Q: What does WC give for a (010)-oriented surface of PdNiSi₂ [Pmn2₁, #31] (thickness t = 5.4 Å) (remark: doubtful: it includes the strain energy of another functional's geometry)?
A: The surface energy is 2.01 J/m².

Task: estimate the PBE+D3(BJ) result for a neutral v_I center in PI₃ [R3̄, #148] (periodic cell with 32 atoms).
Answer: mean outward shift of the defect site's first shell of neighbours -0.294 Å and largest shift of a host atom 0.424 Å

Q: What does DFT-PBEsol give for a (100)-oriented surface of Sc₂O₃ [C2/m, #12] (thickness t = 22.6 Å)?
A: The electron affinity is 2.79 eV.

Task: estimate the DFT-r2SCAN result for Sb substituting for W in WSiO4 [I-4m2] (1 in 4).
Answer: net spin moment of the cell 1 μB and largest spin moment on one atom 0.306 μB

Q: What does GLLB-SC give for 4H-SiC [P63mc]?
A: The theoretical band gap is 3.64 eV.
When SiC (P63mc) is measured, the band gap is 3.26 eV (4H, 300 K).

Q: What does DFT-HSE06 give for LiC [Immm]?
A: The theoretical band gap is 4.59 eV.

Q: What does DFT-PBE give for the (010) surface of MoPt2-type VPt2 [Immm] (9.6 Å film)?
A: The theoretical band gap is 0.00 eV.

Q: What does PET-OMat-S (machine-learned potential) give for a neutral v_In center (site 2 of 2) in ordered In₀.₅Ga₀.₅S₀.₂₅Se₀.₇₅ [P3m1, #156] (32-atom host supercell, chemical potentials taken from the elemental phases) (remark: doubtful: it includes the strain energy of another functional's geometry)?
A: The defect formation energy is 1.99 eV.

Q: What does PET-OMAD-S (machine-learned potential) give for a neutral v_W center (site 1 of 2) in ordered W₀.₅Mo₀.₅Te₂ [Pm, #6] (24-atom host supercell, chemical potentials taken from the elemental phases) (remark: doubtful: it includes the strain energy of another functional's geometry)?
A: The defect formation energy is 1.46 eV.

Task: estimate the rev-vdW-DF2 result for the (10-10) surface of TiNb3Ru6Al2 [P-3m1] (11.3 Å film) (remark: doubtful: it includes the strain energy of another functional's geometry).
Answer: surface energy 2.87 J/m²

Task: estimate the DFT-PBEsol result for a neutral Cu_Ni center in NiCuSb₂ [P3̄m1, #164] (periodic cell with 36 atoms).
Answer: density of states within about 0.4 eV of the Fermi level 0.390 states/eV per atom

Task: estimate the DFT-r2SCAN result for a (100)-oriented surface of PdPt [P4/nmm, #129] (thickness t = 5.5 Å).
Answer: work function 5.24 eV

Task: estimate the DFT-r2SCAN result for Hf2TiSnO8 [P2] (remark: doubtful: it includes the strain energy of another functional's geometry).
Answer: energy of formation -3.21 eV per atom

Task: estimate the DFT-r2SCAN result for a neutral Al vacancy (site 2 of 6) in Al2PAs [Pm] (24-atom cell) (remark: doubtful: the cell, or its vacuum, may be too small for this result).
Answer: mean outward shift of the defect site's first shell of neighbours 0.206 Å and largest shift of a host atom 0.810 Å

Q: What does DFT-PBEsol give for a Bi_Se center in BeSe [P6₃mc, #186] (-3% biaxial strain in the (0001) plane, 1/18 doping)?
A: The lattice constant a is 3.511 Å, the lattice constant c is 6.120 Å, the mean distance from the doped site to its 4 nearest neighbours is 2.397 Å and the change in volume per atom is 1.379 %.

Task: estimate the rev-vdW-DF2 result for ordered GeSe₀.₂₅S₀.₇₅ [R3m, #160].
Answer: mean electron mass 0.37 electron masses

Q: What does DFT-PBEsol give for a neutral Pt vacancy in RuPt [P-6m2] (36-atom cell)?
A: The density of states within about 0.4 eV of the Fermi level is 1.351 states/eV per atom.

Task: estimate the DFT-r2SCAN result for a neutral Si_Ge center (next to 1 Pb and 3 Si) in PbSiGe₂ [P3m1, #156] (periodic cell with 32 atoms).
Answer: mean outward shift of the defect site's first shell of neighbours -0.038 Å and largest shift of a host atom 0.045 Å

Task: estimate the DFT-PBEsol result for a (010)-oriented surface of ordered Hf₀.₅Ti₀.₅O₂ [P2₁/m, #11] (thickness t = 3.8 Å).
Answer: electron affinity 3.45 eV

Q: What does PBE0@PBE give for a neutral v_Te center in CsRbTeBr₆ [F4̄3m, #216] (periodic cell with 36 atoms) (remark: doubtful)?
A: The theoretical widest gap near the Fermi level is 2.428 eV.

Q: What does DFT-PBE give for a (001) film of Ag2CuAl2 (about 9 Å thick ({110} on the underlying tetragonal axes))?
A: The lattice constant a is 3.860 Å, the lattice constant b is 8.832 Å, the mean distance to the nearest neighbour is 2.654 Å and the height between the outermost atoms is 7.775 Å.

Q: What does DFT-PBEsol give for a (010)-oriented surface of ordered GaAs₀.₈Sb₀.₂ [Cm, #8] (thickness t = 6.1 Å)?
A: The mean distance to the nearest neighbour is 2.463 Å, the distance between the film's outermost nuclei is 4.837 Å and the shortest distance between two atoms is 2.423 Å.

Task: estimate the DFT (LDA) result for ZrGe [Fm3̄m, #225].
Answer: density of states within about 0.2 eV of the Fermi level 0.251 states/eV per atom and mean Fermi velocity 4.688 10⁵ m/s

Q: What does DFT (LDA) give for a (112̄0)-oriented surface of In₅NAs₄ [R3m, #160] (thickness t = 8.5 Å)?
A: The electron affinity is 4.60 eV.